transition-state theory on HSE06-D3(BJ)//r2SCAN+rVV10 with a ωB97M-V cluster correction run on Si(100)-(2×1):Cl with one Cl on each dimer atom, etch step (*Si)2(*SiCl)SiCl + H(g) → (*Si)(*SiCl)SiHCl + *Si• (H• breaking the Si-Si back bond), simulation cell with a 1.18 nm² cross-section parallel to the surface (remark: r2SCAN+rVV10 missed its lab check on barriers; semilocal DFT tends to lower or remove radicals' barriers; the saddle may be that of another motion) finished: log10(rate/s⁻¹) per free site, from the gas at 1 Torr and 25 °C = 4.1, log10(rate/s⁻¹) per free site, from the gas at 1 Torr and 250 °C = 4.7, log10(rate/s⁻¹) per free site, from the gas at 1 Torr and 600 °C = 5.0
ωB97X-D3(BJ) run on the transition state of the gas-phase reaction MoCp2 + Si(OH)(CH3)(OSiH3)2 → MoH(OSi(CH3)(OSiH3)2)Cp2, singlet path; second reactant: a molecular model of a silanol beside a methyl; surface modeled: a low-k organosilicate finished: length of the H-O bond being cleaved = 1.22 Å, Mayer bond order for the H-O bond being cleaved = 0.40, Mo···H separation in the nascent bond = 1.79 Å, Mayer's bond order for the nascent molybdenum-hydrogen bond = 0.45, Mo···O separation in the nascent bond = 2.22 Å, Mayer's bond order for the nascent molybdenum-oxygen bond = 0.27
ωB97M-V/SMD//B3LYP-D4 with no outer waters run on [VO(H₃SiO₄)₂(H₂O)₃]⁺ dissolved in water, distorted octahedral, singlet, ligand bound by 2 O, protonated at O ×6; ligand, in any protonation state: silicate finished: minimum Wiberg bond index between V and the ligand's O atoms = 0.91, max V–O(ligand) WBI = 0.93, V–oxo bond order (Wiberg) = 2.13, smallest Wiberg bond order among the V–OH2 bonds = 0.16, largest V–O(water) Wiberg bond index = 0.33
r2SCAN+rVV10 run on adsorbate-free Ru(0001), band of the rock of CH3 bonded to N (mixed with the Hf-N stretch of N bonded to two C and Hf; skeletal bend at N bonded to two C and two Ru; the 4th highest in wavenumber of 4 such; 2 modes per cell) at the reacting site after the step Hf(NMe2)4 → Hf(NMe2)3* + NMe2*, cell covering 1.0 square nanometres (remark: the product may have lower forms) finished: proportion of the band due to the named motion = 26 %
r2SCAN on HSE06 geometries run on Ge, Ga_Ge–V_Ge complex, at the measured lattice, charge 0, spin 1/2, about Cs symmetry, nucleus: Ge with 4 Ge at 2.45 to 2.47 Å, 4.15 Å from the atom with the most spin (remark: sensitive to the k-mesh; rough, as it's sensitive to the k-mesh; the isotropic part lacks core polarization) finished: isotropic component of the germanium-73 hyperfine tensor = -14.5 MHz, ⁷³Ge dipolar hyperfine constant T (A∥ = a_iso + 2T) = -1.95 MHz
r2SCAN+rVV10 run on HfO₂ (amorphous, 6.7 surface F per nm²), Al atom (bonded to 3 C, and to O of the surface) of intact adsorbed AlEt3, adsorbed at an areal density of 0.84/nm² (remark: one small patch, and a learned potential made the glass; the surface is metastable, as it has a lower form) finished: minimum bond distance r_min(Al–C) = 1.96 Å, longest Al–C bond = 2.05 Å, r(Al_ads–O_surf) = 1.89 Å, vertical distance above the highest heavy atom of the adsorbate-free surface = -1.2 Å
HSE06 ΔSCF on r2SCAN geometries run on amorphous In-Ga-Zn-O (In:Ga:Zn = 1:4:1), Ga atom (neighbours O at 1.83, 1.85 and 1.86 Å; H at 1.71 Å; nearest metal In at 3.04 Å; 1.71 Å from the defect) at an O vacancy holding one H (charge +1; as H on metal; the missing O was bonded to 2 Ga and 1 Zn; nearest metals Ga at 1.9 Å, Ga at 1.9 Å, Zn at 2.3 Å, Zn at 3.6 Å and Zn at 3.7 Å) (remark: not checked against measurements; a learned potential made the glass; without the cell's charged background, about 0.2 eV higher per unit of positive charge) finished: Ga 2p core-level binding energy shift relative to the Ga average in the defect-free film = 0.62 eV
rev-vdW-DF2 run on a single V adatom on bare GaN(10-10) (remark: the same calculation in r2SCAN+rVV10 missed its lab check on barriers; the adatom is metastable, as it's lower once it enters or rearranges the surface; assumes that the spin changes freely along the path; functionals disagree on its spin) finished: lowest hopping diffusion barrier = 0.809 eV, hopping diffusion barrier along the second easiest direction = 2.488 eV
RPBE on r2SCAN geometries run on ScAl (Pm3̄m), Sb diffusion by exchange with a vacancy, substitutional on the Sc site, paired with V_Sc (remark: the same calculation in r2SCAN missed its lab check; the whole cell distorts, so it may depend on the cell's size; may not be converged with the cell's size; an upper bound) finished: activation energy of diffusion at a fixed vacancy concentration = 0.51 eV
HSE06 run on Ga_Hf near the a-HfO₂/a-In₃GaZn₂O₈ interface, at a depth of 5.8 Å in amorphous HfO₂ from interface 1, 6-fold coordinated by O (remark: one site in one model; a metastable level; involves a charge at which the stack's own anions bond to each other; this method missed its lab check; includes rebonding) finished: total mass-weighted displacement, +1/0 = 7.0 amu^½ Å
HSE06 ΔSCF on r2SCAN+rVV10 geometries run on hydroxylated α-cristobalite SiO₂(101) (single silanols, 4.9 OH/nm²), C atom (bonded to H, 2 C and La; one of 12 alike) of intact adsorbed La(iPrCp)3, adsorbed at an areal density of 0.61/nm² (remark: not checked against measurements; less sure, as electrons probably drifted into a level that the hole pulls down) finished: core-level C 1s binding-energy shift (relative to C bonded to H, 2 C and La in gaseous La(iPrCp)3, a mean over 12 such atoms) = -0.40 eV
PBEsol on HSE06 geometries run on α-Al₂O₃, Cl_O–Cl_O complex, spin-1/2 center with charge +1 and roughly C1 symmetry (remark: this charge is never the stable one) finished: N↑ − N↓ summed over all Al atoms = 0.53 electrons, N↑ − N↓ summed over all Cl atoms = 0.00 electrons, N↑ − N↓ summed over all O atoms = 0.46 electrons